Relaxed structures from a DFT study of these cases:
- a layer of atomic O on the stepped Ru(10-15) surface; 14.8 O atoms/nm²
- subsurface interstitial O under the stepped Ru(10-15) surface
- inward diffusion of O at the stepped Ru(10-15) surface
- outward diffusion of O at the stepped Ru(10-15) surface
- the transition state for diffusion of O into the stepped Ru(10-15) surface

They can include metastable forms, forms that only their symmetry keeps from distorting, and reference structures, such as a clean host or a free molecule. Many lattices were held, and may come from another functional. Learned potentials proposed many of the starting structures, and made any amorphous part.

A slab (15 O and 78 Ru atoms), relaxed in rev-vdW-DF2 with the first 21 atoms held:
93
Lattice="12.5576 0 0 -0.8766 8.0795 0 0 0 23.3" pbc="T T F"
Ru 1.042 0.113 5.5
Ru 0.75 2.806 5.5
Ru 0.458 5.499 5.5
Ru 6.737 2.093 5.634
Ru 6.444 4.787 5.634
Ru 6.152 7.48 5.634
Ru 11.262 1.222 6.303
Ru 10.97 3.915 6.303
Ru 10.678 6.608 6.303
Ru 4.691 0.509 6.437
Ru 4.399 3.202 6.437
Ru 4.107 5.895 6.437
Ru 8.925 2.331 7.106
Ru 8.632 5.024 7.106
Ru 8.34 7.717 7.106
Ru 2.354 1.618 7.24
Ru 2.061 4.311 7.24
Ru 1.769 7.004 7.24
Ru 6.879 0.746 7.909
Ru 6.587 3.439 7.909
Ru 6.295 6.133 7.909
Ru -0.011 2.721 7.949
Ru 0.283 0.03 7.952
Ru -0.305 5.416 7.951
Ru 4.53 1.852 8.66
Ru 4.242 4.546 8.655
Ru 3.951 7.242 8.672
Ru 10.512 1.146 8.787
Ru 10.224 3.835 8.789
Ru 9.929 6.524 8.788
Ru 2.475 0.27 9.461
Ru 2.192 2.953 9.473
Ru 1.891 5.662 9.467
Ru 8.194 2.251 9.613
Ru 7.899 4.945 9.613
Ru 7.606 7.64 9.624
Ru 0.136 1.37 10.236
Ru -0.161 4.07 10.249
Ru -0.451 6.768 10.235
Ru 6.117 0.665 10.411
Ru 5.83 3.356 10.419
Ru 5.534 6.047 10.417
Ru 10.368 2.497 11.114
Ru 10.075 5.175 11.113
Ru 9.771 7.874 11.104
Ru 3.809 1.758 11.223
Ru 3.532 4.475 11.165
Ru 3.215 7.171 11.196
Ru 8.325 0.9 11.879
Ru 8.029 3.594 11.893
Ru 7.74 6.293 11.879
Ru 1.716 0.186 12.018
Ru 1.451 2.851 11.981
Ru 1.153 5.608 11.981
Ru 5.971 2.015 12.722
Ru 5.7 4.694 12.728
Ru 5.397 7.394 12.739
Ru 11.963 1.303 12.794
Ru 11.382 6.682 12.797
Ru 11.707 3.996 12.855
O 1.96 4.302 13.304
Ru 3.972 0.437 13.533
Ru 3.715 3.105 13.576
Ru 3.417 5.83 13.571
Ru 9.689 2.409 13.671
Ru 9.395 5.111 13.671
Ru 9.103 7.799 13.689
Ru 1.506 1.481 14.294
Ru 0.919 6.955 14.303
Ru 7.553 0.783 14.441
Ru 6.969 6.243 14.443
Ru 7.321 3.516 14.495
Ru 0.901 4.191 15.034
O 9.414 1.005 15.097
O 9.221 3.725 15.095
O 8.835 6.423 15.1
O 2.849 0.323 15.189
Ru 11.747 2.433 15.193
O 2.483 2.915 15.208
Ru 11.41 5.533 15.193
O 2.184 5.762 15.22
Ru 11.326 8.043 15.23
Ru 4.738 7.317 15.287
Ru 5.28 1.927 15.357
Ru 4.994 4.628 15.39
O 7.151 2.072 15.898
O 6.857 4.895 15.898
O 12.08 4.037 16.395
O 5.099 0.486 16.618
O 11.928 1.276 16.634
O 4.646 3.229 16.617
O 4.503 5.998 16.637
O 11.335 6.701 16.634

A slab (15 O and 78 Ru atoms), relaxed in rev-vdW-DF2 with the first 21 atoms held:
93
Lattice="12.5576 0 0 -0.8766 8.0795 0 0 0 23.3" pbc="T T F"
Ru 1.042 0.113 5.5
Ru 0.75 2.806 5.5
Ru 0.458 5.499 5.5
Ru 6.737 2.093 5.634
Ru 6.444 4.787 5.634
Ru 6.152 7.48 5.634
Ru 11.262 1.222 6.303
Ru 10.97 3.915 6.303
Ru 10.678 6.608 6.303
Ru 4.691 0.509 6.437
Ru 4.399 3.202 6.437
Ru 4.107 5.895 6.437
Ru 8.925 2.331 7.106
Ru 8.632 5.024 7.106
Ru 8.34 7.717 7.106
Ru 2.354 1.618 7.24
Ru 2.061 4.311 7.24
Ru 1.769 7.004 7.24
Ru 6.879 0.746 7.909
Ru 6.587 3.439 7.909
Ru 6.295 6.133 7.909
Ru 0.284 0.029 7.944
Ru -0.008 2.726 7.942
Ru -0.3 5.411 7.941
Ru 4.536 1.853 8.673
Ru 4.241 4.543 8.661
Ru 3.95 7.24 8.674
Ru 10.518 1.143 8.794
Ru 10.228 3.836 8.779
Ru 9.931 6.529 8.793
Ru 2.477 0.269 9.452
Ru 2.188 2.962 9.47
Ru 1.895 5.654 9.469
Ru 8.187 2.255 9.616
Ru 7.896 4.946 9.62
Ru 7.603 7.638 9.626
Ru 0.143 1.378 10.218
Ru -0.15 4.071 10.246
Ru -0.442 6.762 10.218
Ru 6.121 0.658 10.428
Ru 5.84 3.359 10.432
Ru 5.538 6.049 10.419
Ru 10.361 2.488 11.082
Ru 10.064 5.184 11.086
Ru 9.78 7.875 11.107
Ru 3.795 1.771 11.23
Ru 3.497 4.464 11.208
Ru 3.205 7.166 11.208
Ru 8.342 0.899 11.887
Ru 8.032 3.599 11.903
Ru 7.758 6.297 11.899
Ru 1.725 0.19 11.98
Ru 1.446 2.892 12.012
Ru 1.153 5.57 12.011
Ru 5.976 2.027 12.742
Ru 5.688 4.668 12.683
Ru 11.983 1.312 12.787
Ru 11.685 3.995 12.763
Ru 11.41 6.68 12.788
Ru 5.418 7.422 12.75
Ru 3.979 0.458 13.523
Ru 3.694 3.089 13.473
Ru 3.366 5.807 13.47
Ru 9.728 2.419 13.689
Ru 9.436 5.125 13.679
Ru 9.098 7.817 13.678
Ru 1.559 1.491 14.251
Ru 1.23 4.225 14.348
Ru 0.977 6.955 14.256
Ru 7.564 0.804 14.455
Ru 7.351 3.496 14.541
Ru 6.949 6.173 14.504
O 4.991 5.41 14.692
O 9.418 1.005 15.101
Ru 11.938 2.545 15.098
O 2.596 2.973 15.125
O 9.287 3.749 15.105
Ru 11.618 5.46 15.093
O 8.779 6.442 15.059
O 2.838 0.319 15.19
O 2.282 5.719 15.153
Ru 11.327 8.038 15.174
Ru 5.282 1.966 15.367
Ru 4.743 7.328 15.364
O 7.163 2.067 15.935
O 0.168 4.106 16.087
O 6.964 4.822 16.053
O 11.959 1.344 16.539
Ru 5.117 4.488 16.483
O 11.329 6.631 16.534
O 5.139 0.504 16.593
O 4.536 2.92 16.989
O 4.662 6.168 17.008

A slab (15 O and 78 Ru atoms), relaxed in rev-vdW-DF2 with the first 21 atoms held:
93
Lattice="12.5576 0 0 -0.8766 8.0795 0 0 0 23.3" pbc="T T F"
Ru 1.042 0.113 5.5
Ru 0.75 2.806 5.5
Ru 0.458 5.499 5.5
Ru 6.737 2.093 5.634
Ru 6.444 4.787 5.634
Ru 6.152 7.48 5.634
Ru 11.262 1.222 6.303
Ru 10.97 3.915 6.303
Ru 10.678 6.608 6.303
Ru 4.691 0.509 6.437
Ru 4.399 3.202 6.437
Ru 4.107 5.895 6.437
Ru 8.925 2.331 7.106
Ru 8.632 5.024 7.106
Ru 8.34 7.717 7.106
Ru 2.354 1.618 7.24
Ru 2.061 4.311 7.24
Ru 1.769 7.004 7.24
Ru 6.879 0.746 7.909
Ru 6.587 3.439 7.909
Ru 6.295 6.133 7.909
Ru 0.283 0.028 7.944
Ru -0.01 2.727 7.946
Ru -0.302 5.42 7.948
Ru 4.529 1.853 8.663
Ru 4.236 4.545 8.665
Ru 3.95 7.239 8.677
Ru 10.516 1.144 8.794
Ru 10.232 3.839 8.787
Ru 9.937 6.531 8.789
Ru 2.473 0.265 9.46
Ru 2.182 2.96 9.473
Ru 1.889 5.659 9.468
Ru 8.189 2.248 9.618
Ru 7.892 4.938 9.612
Ru 7.606 7.634 9.624
Ru 0.138 1.376 10.222
Ru -0.139 4.068 10.246
Ru -0.452 6.761 10.258
Ru 6.115 0.661 10.411
Ru 5.826 3.353 10.412
Ru 5.534 6.043 10.409
Ru 10.368 2.494 11.1
Ru 10.058 5.187 11.083
Ru 9.775 7.878 11.099
Ru 3.788 1.76 11.22
Ru 3.497 4.47 11.217
Ru 3.208 7.162 11.201
Ru 8.335 0.891 11.879
Ru 8.034 3.59 11.893
Ru 7.747 6.284 11.886
Ru 1.729 0.186 11.987
Ru 1.438 2.891 12.018
Ru 1.157 5.568 12.031
Ru 5.959 1.999 12.71
Ru 5.686 4.695 12.715
Ru 5.415 7.382 12.735
Ru 11.978 1.295 12.808
Ru 11.722 4.038 12.776
Ru 11.388 6.705 12.791
Ru 3.974 0.426 13.542
Ru 3.707 3.111 13.51
Ru 3.428 5.81 13.497
Ru 9.672 2.337 13.682
Ru 9.411 5.068 13.695
Ru 9.13 7.763 13.696
Ru 1.546 1.477 14.258
Ru 0.98 6.916 14.294
Ru 7.546 0.77 14.434
Ru 1.313 4.199 14.36
Ru 7.02 6.228 14.435
Ru 7.252 3.479 14.47
O 11.178 4.581 14.713
O 9.393 0.94 15.107
Ru 11.867 2.661 15.079
O 2.59 2.895 15.147
O 9.1 3.638 15.062
O 2.339 5.701 15.141
O 8.914 6.396 15.117
Ru 12.181 0.073 15.199
O 2.819 0.301 15.209
Ru 4.755 7.324 15.282
Ru 5.256 1.917 15.368
Ru 4.994 4.642 15.359
O 7.124 2.053 15.895
O 6.854 4.887 15.879
Ru -0.437 5.709 15.969
O 0.437 4.011 16.201
O 11.749 1.462 16.476
O 5.083 0.475 16.625
O 4.65 3.237 16.605
O 4.525 6.004 16.628
O 11.591 7.11 16.902

A slab (15 O and 78 Ru atoms), relaxed in rev-vdW-DF2 with the first 21 atoms held:
93
Lattice="12.5576 0 0 -0.8766 8.0795 0 0 0 23.3" pbc="T T F"
Ru 1.042 0.113 5.5
Ru 0.75 2.806 5.5
Ru 0.458 5.499 5.5
Ru 6.737 2.093 5.634
Ru 6.444 4.787 5.634
Ru 6.152 7.48 5.634
Ru 11.262 1.222 6.303
Ru 10.97 3.915 6.303
Ru 10.678 6.608 6.303
Ru 4.691 0.509 6.437
Ru 4.399 3.202 6.437
Ru 4.107 5.895 6.437
Ru 8.925 2.331 7.106
Ru 8.632 5.024 7.106
Ru 8.34 7.717 7.106
Ru 2.354 1.618 7.24
Ru 2.061 4.311 7.24
Ru 1.769 7.004 7.24
Ru 6.879 0.746 7.909
Ru 6.587 3.439 7.909
Ru 6.295 6.133 7.909
Ru 0.279 0.031 7.945
Ru -0.011 2.723 7.947
Ru -0.3 5.415 7.957
Ru 4.526 1.851 8.663
Ru 4.236 4.544 8.661
Ru 3.948 7.242 8.676
Ru 10.515 1.145 8.792
Ru 10.228 3.836 8.789
Ru 9.935 6.528 8.794
Ru 2.469 0.266 9.461
Ru 2.183 2.96 9.469
Ru 1.891 5.654 9.463
Ru 8.19 2.255 9.618
Ru 7.892 4.943 9.604
Ru 7.609 7.637 9.627
Ru -0.153 4.07 10.25
Ru -0.449 6.766 10.246
Ru 0.133 1.373 10.255
Ru 6.114 0.665 10.408
Ru 5.824 3.352 10.409
Ru 5.532 6.047 10.405
Ru 10.371 2.491 11.103
Ru 10.07 5.181 11.102
Ru 9.78 7.88 11.098
Ru 3.785 1.761 11.219
Ru 3.502 4.469 11.208
Ru 3.202 7.161 11.198
Ru 8.34 0.903 11.875
Ru 8.044 3.606 11.887
Ru 7.75 6.295 11.874
Ru 1.723 0.18 12.001
Ru 1.447 2.877 12.01
Ru 1.166 5.566 12.004
Ru 5.955 1.999 12.708
Ru 5.691 4.7 12.708
Ru 5.409 7.402 12.725
Ru 11.684 4.024 12.814
Ru 11.388 6.66 12.808
Ru 11.976 1.336 12.854
Ru 3.711 3.113 13.5
Ru 3.448 5.814 13.484
Ru 3.967 0.419 13.551
Ru 9.691 2.413 13.674
Ru 9.421 5.137 13.658
Ru 9.114 7.81 13.69
Ru 1.533 1.472 14.263
Ru 1.35 4.235 14.272
Ru 0.968 6.863 14.269
Ru 7.548 0.797 14.417
Ru 7.269 3.515 14.446
Ru 6.999 6.25 14.434
O 9.131 3.74 15.01
O 9.382 1.008 15.077
O 2.578 2.908 15.123
O 2.333 5.718 15.12
O 8.884 6.436 15.11
Ru 11.342 7.956 15.115
O 2.789 0.271 15.206
Ru 11.89 2.875 15.213
Ru 4.756 7.335 15.279
Ru 5.261 1.933 15.361
Ru 4.997 4.646 15.359
O 7.131 2.086 15.876
O 6.856 4.899 15.873
Ru 11.705 5.536 16.024
O 0.545 4.172 16.079
O 11.531 1.323 16.151
O 10.848 3.991 16.499
O 5.083 0.488 16.615
O 4.647 3.243 16.603
O 4.513 6.013 16.62
O 11.568 7.118 16.862

A slab (15 O and 78 Ru atoms), relaxed in rev-vdW-DF2 with the first 21 atoms held:
93
Lattice="12.5576 0 0 -0.8766 8.0795 0 0 0 23.3" pbc="T T F"
Ru 1.042 0.113 5.5
Ru 0.75 2.806 5.5
Ru 0.458 5.499 5.5
Ru 6.737 2.093 5.634
Ru 6.444 4.787 5.634
Ru 6.152 7.48 5.634
Ru 11.262 1.222 6.303
Ru 10.97 3.915 6.303
Ru 10.678 6.608 6.303
Ru 4.691 0.509 6.437
Ru 4.399 3.202 6.437
Ru 4.107 5.895 6.437
Ru 8.925 2.331 7.106
Ru 8.632 5.024 7.106
Ru 8.34 7.717 7.106
Ru 2.354 1.618 7.24
Ru 2.061 4.311 7.24
Ru 1.769 7.004 7.24
Ru 6.879 0.746 7.909
Ru 6.587 3.439 7.909
Ru 6.295 6.133 7.909
Ru 0.278 0.032 7.949
Ru -0.012 2.724 7.949
Ru -0.302 5.413 7.952
Ru 4.527 1.852 8.659
Ru 4.236 4.545 8.66
Ru 3.947 7.241 8.675
Ru 10.517 1.143 8.796
Ru 10.228 3.835 8.789
Ru 9.934 6.528 8.801
Ru 2.469 0.268 9.458
Ru 2.182 2.959 9.468
Ru 1.887 5.654 9.464
Ru 8.189 2.252 9.613
Ru 7.895 4.944 9.606
Ru 7.611 7.636 9.621
Ru -0.45 6.764 10.237
Ru 0.131 1.37 10.252
Ru -0.151 4.072 10.252
Ru 6.115 0.664 10.403
Ru 5.824 3.355 10.405
Ru 5.531 6.048 10.401
Ru 10.366 2.484 11.105
Ru 10.071 5.186 11.11
Ru 9.788 7.872 11.12
Ru 3.787 1.763 11.212
Ru 3.497 4.47 11.205
Ru 3.201 7.159 11.196
Ru 8.337 0.893 11.869
Ru 8.037 3.601 11.879
Ru 7.75 6.297 11.875
Ru 1.728 0.185 12
Ru 1.447 2.883 12.016
Ru 1.157 5.566 12.003
Ru 5.971 2.001 12.697
Ru 5.679 4.704 12.701
Ru 5.405 7.4 12.722
Ru 11.684 3.984 12.808
Ru 11.971 1.323 12.858
Ru 11.416 6.668 12.872
Ru 3.996 0.441 13.533
Ru 3.719 3.116 13.483
Ru 3.433 5.817 13.488
Ru 9.679 2.395 13.674
Ru 9.395 5.123 13.68
Ru 9.116 7.802 13.712
Ru 1.007 6.95 14.25
Ru 1.544 1.472 14.265
Ru 1.305 4.241 14.3
Ru 7.564 0.785 14.42
Ru 7.251 3.511 14.428
Ru 6.979 6.242 14.427
O 9.1 3.712 15.013
O 9.401 1.007 15.101
O 2.587 2.947 15.098
O 2.319 5.729 15.126
O 8.839 6.421 15.112
O 2.847 0.319 15.212
Ru 11.907 2.796 15.218
Ru 11.349 7.893 15.21
Ru 11.673 5.297 15.27
Ru 4.754 7.332 15.281
Ru 5.266 1.93 15.362
Ru 4.976 4.64 15.366
O 7.133 2.082 15.864
O 6.833 4.885 15.865
O 0.569 4.141 16.122
O 11.632 1.261 16.3
O 10.8 3.932 16.363
O 5.115 0.488 16.626
O 4.634 3.232 16.604
O 4.506 6.013 16.623
O 11.394 6.704 16.629

A slab (15 O and 78 Ru atoms), relaxed in rev-vdW-DF2 with the first 21 atoms held:
93
Lattice="12.5576 0 0 -0.8766 8.0795 0 0 0 23.3" pbc="T T F"
Ru 1.042 0.113 5.5
Ru 0.75 2.806 5.5
Ru 0.458 5.499 5.5
Ru 6.737 2.093 5.634
Ru 6.444 4.787 5.634
Ru 6.152 7.48 5.634
Ru 11.262 1.222 6.303
Ru 10.97 3.915 6.303
Ru 10.678 6.608 6.303
Ru 4.691 0.509 6.437
Ru 4.399 3.202 6.437
Ru 4.107 5.895 6.437
Ru 8.925 2.331 7.106
Ru 8.632 5.024 7.106
Ru 8.34 7.717 7.106
Ru 2.354 1.618 7.24
Ru 2.061 4.311 7.24
Ru 1.769 7.004 7.24
Ru 6.879 0.746 7.909
Ru 6.587 3.439 7.909
Ru 6.295 6.133 7.909
Ru 0.299 0.032 7.946
Ru -0.008 2.727 7.955
Ru -0.299 5.411 7.957
Ru 4.508 1.832 8.662
Ru 4.213 4.565 8.665
Ru 3.954 7.241 8.685
Ru 10.541 1.148 8.809
Ru 10.247 3.837 8.811
Ru 9.956 6.526 8.809
Ru 2.481 0.266 9.47
Ru 8.258 2.129 9.524
Ru 2.186 2.964 9.485
Ru 7.934 5.078 9.523
Ru 1.89 5.655 9.483
Ru 7.598 7.637 9.662
Ru 0.148 1.378 10.247
Ru -0.444 6.76 10.244
Ru -0.147 4.072 10.293
Ru 6.13 0.67 10.447
Ru 5.619 3.334 10.411
Ru 5.546 6.047 10.446
O 7.525 3.542 10.603
Ru 9.786 7.874 11.143
Ru 10.376 2.476 11.153
Ru 10.079 5.195 11.153
Ru 3.214 7.156 11.237
Ru 3.794 1.754 11.26
Ru 3.498 4.488 11.257
Ru 8.361 0.888 11.949
Ru 7.768 6.311 11.947
Ru 1.732 0.177 11.997
Ru 1.458 2.891 12.046
Ru 1.159 5.573 12.045
Ru 8.2 3.613 12.359
Ru 12.002 1.309 12.828
Ru 6 2.028 12.8
Ru 11.69 3.993 12.836
Ru 5.708 4.697 12.802
Ru 11.418 6.684 12.833
Ru 5.429 7.396 12.789
Ru 4.002 0.443 13.579
Ru 3.715 3.127 13.564
Ru 3.403 5.804 13.568
Ru 9.123 7.798 13.797
Ru 9.789 2.351 13.852
Ru 9.482 5.185 13.853
Ru 1.584 1.476 14.265
Ru 0.991 6.973 14.279
Ru 1.236 4.224 14.382
Ru 7.581 0.796 14.51
Ru 6.993 6.23 14.514
Ru 7.36 3.522 14.698
O 2.848 0.317 15.239
O 9.423 0.963 15.235
Ru 11.989 2.525 15.15
O 2.555 2.959 15.173
O 9.319 3.733 15.237
Ru 11.667 5.49 15.154
O 2.254 5.724 15.192
O 8.828 6.46 15.237
Ru 11.359 8.047 15.23
Ru 4.751 7.324 15.329
Ru 5.31 1.926 15.406
Ru 5.016 4.642 15.405
O 7.173 2.036 16.028
O 6.86 4.932 16.032
O 0.181 4.106 16.131
O 11.962 1.344 16.602
O 4.65 3.228 16.633
O 11.378 6.641 16.601
O 5.079 0.481 16.657
O 4.464 6 16.653

A slab (15 O and 78 Ru atoms), relaxed in rev-vdW-DF2 with the first 21 atoms held:
93
Lattice="12.5576 0 0 -0.8766 8.0795 0 0 0 23.3" pbc="T T F"
Ru 1.042 0.113 5.5
Ru 0.75 2.806 5.5
Ru 0.458 5.499 5.5
Ru 6.737 2.093 5.634
Ru 6.444 4.787 5.634
Ru 6.152 7.48 5.634
Ru 11.262 1.222 6.303
Ru 10.97 3.915 6.303
Ru 10.678 6.608 6.303
Ru 4.691 0.509 6.437
Ru 4.399 3.202 6.437
Ru 4.107 5.895 6.437
Ru 8.925 2.331 7.106
Ru 8.632 5.024 7.106
Ru 8.34 7.717 7.106
Ru 2.354 1.618 7.24
Ru 2.061 4.311 7.24
Ru 1.769 7.004 7.24
Ru 6.879 0.746 7.909
Ru 6.587 3.439 7.909
Ru 6.295 6.133 7.909
Ru 0.295 0.032 7.945
Ru -0.003 2.729 7.949
Ru -0.296 5.41 7.95
Ru 4.527 1.856 8.672
Ru 10.285 3.841 8.733
Ru 4.235 4.546 8.673
Ru 3.951 7.238 8.683
Ru 10.53 1.117 8.774
Ru 9.94 6.554 8.775
Ru 2.498 0.272 9.462
Ru 2.191 2.958 9.486
Ru 1.893 5.656 9.478
Ru 8.139 2.184 9.6
Ru 7.833 5 9.599
Ru 7.59 7.636 9.644
Ru 0.158 1.374 10.235
Ru -0.43 6.769 10.233
Ru -0.111 4.076 10.265
Ru 6.104 0.669 10.429
Ru 5.795 3.354 10.431
Ru 5.525 6.043 10.427
O 9.124 3.717 10.715
Ru 10.477 2.334 11.097
Ru 10.149 5.357 11.096
Ru 3.196 7.155 11.226
Ru 9.763 7.872 11.152
Ru 3.784 1.758 11.259
Ru 3.486 4.479 11.257
Ru 8.309 0.867 11.93
Ru 7.717 6.324 11.93
Ru 1.732 0.186 11.998
Ru 1.444 2.894 12.046
Ru 1.154 5.565 12.043
Ru 7.832 3.574 12.151
Ru 11.983 1.298 12.833
Ru 5.938 2.018 12.758
Ru 11.671 3.993 12.803
Ru 5.646 4.694 12.757
Ru 11.399 6.689 12.838
Ru 5.372 7.39 12.777
Ru 3.954 0.429 13.588
Ru 3.661 3.124 13.561
Ru 3.352 5.808 13.573
Ru 9.714 2.405 13.759
Ru 9.418 5.121 13.757
Ru 9.094 7.799 13.751
Ru 1.548 1.469 14.274
Ru 0.954 6.973 14.291
Ru 1.179 4.219 14.376
Ru 7.547 0.785 14.473
Ru 6.953 6.238 14.476
Ru 7.352 3.526 14.634
Ru 11.92 2.52 15.123
Ru 11.596 5.481 15.126
O 9.393 0.991 15.156
O 2.507 2.964 15.177
O 9.277 3.733 15.182
O 2.201 5.708 15.203
O 8.802 6.433 15.155
Ru 11.313 8.04 15.236
O 2.809 0.316 15.263
Ru 4.716 7.323 15.322
Ru 5.262 1.923 15.402
Ru 4.963 4.637 15.4
O 7.128 2.044 15.96
O 6.813 4.919 15.965
O 0.117 4.099 16.111
O 11.921 1.351 16.591
O 4.619 3.226 16.634
O 4.426 5.999 16.646
O 11.347 6.627 16.592
O 5.053 0.48 16.655
